Simulation summary

compound & case & functional & remark & result \\
\hline
C diffusion along the Σ7(321)[$\bar{1}$11] STGB in fcc Cu & - & r2SCAN & this method missed its lab check & migration barrier of the interstitial C (along [-111]) 0.80 eV; migration barrier of the interstitial C (along [1-45]) 0.80 eV \\
C diffusion along the Σ5 (001) twist GB in fcc Ir & - & PBEsol & the same calculation in r2SCAN missed its lab check & migration barrier of the interstitial C (along [310]) 1.25 eV; migration barrier of the interstitial C (along [-130]) 1.25 eV \\
C diffusion along the coincidence interface of Mo(110) with Ru(0001) & matched at 15:16 surface cells, rotated by 24.7°, Ru strained by 3% and 0.9% & r2SCAN & this method missed its lab check; an idealized interface & migration barrier of the interstitial C (along [-111]) 1.64 eV; migration barrier of the interstitial C (along [1-12]) 1.64 eV \\